Calculated properties

formula & space group & case & theory & remark & result \\
\hline
adsorbed CH$_3$CCHCCH$_2$ on Al-terminated RuAl(100) & - & - & rev-vdW-DF2 & - & Bader charge on the adsorbate (net) -1.57 e; work function change upon adsorption at one adsorbate per 1.07 nm² 0.65 eV; largest harmonic frequency of the adsorbed species 3017 1/cm \\
dissociation of adsorbed CH$_4$ into adsorbed CH$_3$ and H on Al/Ni-terminated NiAl(110) with 12.8 preadsorbed Al atoms per nm² & - & supercell area of 0.94 nm² & optB88-vdW//rev-vdW-DF2 & the same calculation in rev-vdW-DF2 missed its lab check on clean surfaces' barriers; the surface itself rearranges & E$_a$ of the reverse step, with the products adsorbed apart as the reference 1.47 eV \\
amorphous HfO$_2$ surface with an OH density of 6.7 nm⁻² & - & reaction O-H* + Ru(tmm)(CO)3 → O-Ru(CO)3(tmm·H)* (Ru(tmm)(CO)3 = tricarbonyl(trimethylenemethane)ruthenium) at a full inhibitor layer of trimethoxy(propyl)silane (bound by Si(nPr)(OMe)3 + H* → SiC5H13O2* + CH4O; 2.5 per nm²), surface cell area 1.19 nm² & HSE06-D3(BJ)//r²SCAN+rVV10 & not checked against measurements; from a constrained structure, not a true saddle; one patch of a glass that a learned potential made & apparent activation energy relative to the separated reactants 3.58 eV; activation barrier from the adsorbed state 4.09 eV; shift of the transition-state energy by the inhibitor, inhibited less uninhibited surface, each at its best site 3.18 eV \\
wurtzite AlN & P63mc & Ge on Al's site next to Si on Al's site, in its lowest form at each charge & DD-r²SCAN & its two charges lie on unlike sites or axes; not checked against measurements & transition level ε(0/2−) measured from the VBM 5.96 eV; shift per unit pressure of the (0/-2) defect level measured from the valence band edge, E$_T$ − E$_V$ 21 meV/GPa; ∂(E$_{CBM}$ − ε(0/-2))/∂P 23 meV/GPa \\